According to PET-OMat-S+D3(BJ) (machine-learned potential), ZrGeS3Se [Cmc21] has a V/N of 21.6 Å³ per atom.